We ran r2SCAN+rVV10 on FeTa2S6 (Cm) (remark: without LO-TO splitting) and found that its maximum zone-center phonon frequency (no LO-TO splitting) is 414 cm^-1.
We ran r2SCAN+rVV10 on anti-Ruddlesden-Popper Sr4P2O (I4/mmm) (remark: has imaginary modes; without LO-TO splitting) and found that its maximum zone-center phonon frequency (no LO-TO splitting) is 388 cm^-1.